First-principles data

Q: What does rMS-RPBEl give for a (11-20)-cut slab of ordered Mg0.5Hg0.5I (≈8-Å-thick layer with the outermost I substituted by Br, indices in the ordered crystal's lattice basis)?
A: The ionization potential is 5.13 eV.

Task: estimate the HSE06 result for a (010)-oriented surface of IrPSb (P21/c) (12.3 Å slab).
Answer: ionization potential 5.15 eV

Task: estimate the rVV10 result for a freestanding sheet of CaGe2P2 (R-3m) (2 ML).
Answer: ionization potential 4.05 eV

Q: What does N12 give for a (001)-oriented surface of scandium(III) selenide (Fddd) (22.8 Å slab)?
A: The ionization potential is 4.90 eV.

Task: estimate the MS-PBEl result for a (110)-oriented surface of cubic BiRb3 (Fm-3m) (9.5 Å slab).
Answer: ionization potential 2.48 eV

Q: What does r2SCAN give for a (110)-oriented surface of strontium lead selenide (SrPbSe2) (P4/mmm) (12.3 Å slab)?
A: The ionization potential is 4.38 eV.

Task: estimate the r2SCAN result for a (11-20)-oriented surface of cadmium sulfide (R3m) (4.1 Å slab).
Answer: ionization potential 6.36 eV
In the lab, CdS (phase not stated) shows an ionisation energy of 7.26 eV (photothreshold).

Task: estimate the HLE17 result for a (100)-oriented surface of ordered Cd0.6Hg0.4S (Imm2) (8.3 Å slab).
Answer: ionization potential 7.39 eV

Q: What does r2SCAN+rVV10 give for a (110)-oriented surface of lead dioxide (C2/m) (8.8 Å slab)?
A: The ionization potential is 7.06 eV.

Task: estimate the HISS result for the (010) surface of Sr4SbBr5 (C2/m) (4.6 Å film).
Answer: ionization potential 4.60 eV

Task: estimate the HSE06 result for the (10-11) surface of hexagonal Gd2O2S (P-3m1) (11.8 Å film).
Answer: ionization potential 2.41 eV

Q: What does PBEsol give for Cd incorporated on the Ga sublattice (Cd_Ga) (site 4 of 6) in a sheet of Ga3S2Se (site fraction 1/18)?
A: The ionization potential is 5.75 eV.

Task: estimate the PBEsol result for a (110)-oriented surface of ordered Sn0.25Ge0.75 (Pmm2) (d_slab = 10.6 Å, hydrogen termination).
Answer: ionization potential 4.51 eV

Q: What does r2SCAN give for a (100)-oriented surface of AgGeInO4 (I-4) (5.4 Å slab)?
A: The ionization potential is 6.94 eV.

Q: What does HSE06@PBE give for a sheet of BiTeCl (P63mc) (2 layers) (remark: doubtful)?
A: The ionization potential is 5.46 eV.

Task: estimate the HISS result for the (11-20) surface of GaAl4N2As3 (R3m) (5.5 Å film) (remark: doubtful: the cells may differ in a second way, such as a distortion that only some of them made, so their differences needn't come from the stated change).
Answer: ionization potential 5.81 eV